compound	functional	remark	formation energy for q = 0, chemical potentials from F2 gas and α-S [eV]
cross-layer F_SV_S complex in suspended monolayer 2H-MoS2	HSE06	not checked against measurements	2.26